Calculated properties

| formula | symmetry | system | method | remark | result | measured |
|---|---|---|---|---|---|---|
| C54 TiSi2 | Fddd | (001) surface, 4.3 Å film | DFT (PBE) | - | mean nearest-neighbour distance 2.490 Å; separation of the film's two opposite outermost atomic planes 2.235 Å; minimum nearest-neighbour distance 2.455 Å | - |
| BaCd2SbBi | P3m1, trigonal | - | SevenNet-l3i5 (machine-learned potential) | - | isotropic shear modulus μ (Hill approximation) 7.16 GPa; VRH Young's modulus 19.79 GPa; elastic stiffness c11 39.58 GPa; elastic stiffness c12 20.87 GPa; elastic stiffness c13 23.11 GPa; elastic stiffness c33 41.02 GPa | - |
| ilmenite-type LiTaO3 | - | - | DFT (PBEsol) | - | total (electronic + ionic) dielectric constant 19.7 | LiTaO3 (trigonal, R3c): static permittivity 43 (single crystal) |
| Zn6AsP2Br3 | P2 | - | DFT (PBEsol) | - | mean interatomic distance between arsenic and its 4 nearest neighbouring atoms 2.477 Å; mean interatomic distance between phosphorus and its 4 nearest neighbouring atoms 2.299 Å | - |
| SrCo2As2 | I4/mmm, tetragonal | neutral vacant As site (Va_As), periodic cell with 25 atoms | DFT (PBE) | - | DOS near EF (about ±0.4 eV) 0.776 states/eV per atom; spin polarization ratio near the Fermi energy 10.93 %; net magnetic moment of the simulation cell (spin only) 1.712 Bohr magnetons; largest on-site spin moment 0.380 Bohr magnetons | - |
| Ga2Al2GeO8 | C2/m | neutral Ga vacancy, 26-atom cell, from the pure elements | r²SCAN+D3(BJ)-ATM | doubtful: it includes the strain energy of another functional's geometry | ΔEf 9.89 eV | - |
| fcc Ni(1 1 1) | - | 8.1 Å thick layer | DFT (r2SCAN) | - | DOS near EF (about ±0.2 eV) 1.187 states/eV per atom; spin polarization ratio near the Fermi energy -75.41 %; largest on-site spin moment 0.794 Bohr magnetons | - |
| Co2AsI(11-20) | P-6m2, hexagonal | 10.8 Å thick layer | BLYP | - | DOS near EF (about ±0.2 eV) 1.020 states/eV per atom | - |
| ZrTa5C6 | P-3m1 | S substituting for C (site 1 of 3), 1 in 24 | DFT (r2SCAN) | - | substitutional energy 1.33 eV | - |
| In5NP3As(0 1 0) | Imm2, orthorhombic | 4.1 Å thick layer | r²SCAN+D3(BJ) | - | surface energy 0.69 J/m2 | - |
| MgSn2GeO4 | - | sheet | DFT (PBEsol) | doubtful: the cell and its end members may not have kept one structure | alloy formation energy referenced to the corresponding MgSn3O4 and MgGe3O4 sheets 4.080 meV atom⁻¹ | - |
| Mo9B5P | C2/m, monoclinic | far configuration | DFT (r2SCAN) | - | DOS near EF (about ±0.4 eV) 0.559 states/eV per atom; E(pair) − E(isolated defects) -0.090 eV | - |
| Mg4Sb2O | I4/mmm | (001) surface, 21.6 Å film | HSEsol | - | ionization energy 4.62 eV | - |
| TaNbC2 | P-6m2, hexagonal | - | BLYP | - | DOS near EF (about ±0.4 eV) 0.749 states/eV per atom | - |
| W2MoN3 | Pmn21, orthorhombic | - | r²SCAN+rVV10 | - | DOS near EF (about ±0.4 eV) 0.521 states/eV per atom | - |
| ZnTe | I-4m2, tetragonal | neutral vacant Te site (Va_Te), 32-atom supercell at +1.5% (001) epitaxial strain | WC | - | computed largest Eg near the Fermi energy 1.450 eV; computed E_LUMO − E_HOMO 1.450 eV | undoped ZnTe (F-43m): band gap 2.28 eV (298 K) |
| ZrTiS4 | Pc, monoclinic | - | hybrid DFT (HSE06) | - | computed energy gap 1.35 eV | - |
| La2SSe2 | P-6m2 | - | HSE06@PBE | - | computed energy gap 1.99 eV | - |
| rhombohedral In2O3(0001) | - | 14.6 Å thick layer | PBEsol+D3(BJ) | doubtful: it includes the strain energy of another functional's geometry | surface energy 1.54 J/m2 | - |
| tetragonal ZrOS(1 0 0) | - | 3.6 Å thick layer | DFT-LDA | doubtful: it includes the strain energy of another functional's geometry | surface energy 0.84 J/m2 | - |
| zinc-blende AlSb(1 1 0) | - | 17.4 Å thick layer | r²SCAN+rVV10 | doubtful: it includes the strain energy of another functional's geometry | surface energy 0.76 J/m2 | - |
| AgHf2N3 | R-3m, rhombohedral | - | DFT (PBEsol) | - | lowest Γ-point phonon frequency excluding acoustic modes (imaginary reported as negative) 60.93 cm⁻¹; mean clamped-ion dielectric constant 9.703; polarization-averaged long-wavelength refractive index 3.115 | - |
| Al4In4Sb7As | Fmm2 | - | DFT (PBEsol) | - | volume 31.0 A^3/atom | - |
| WTe2 | - | sheet | hybrid DFT (HSE06) | - | ionization energy 4.99 eV | - |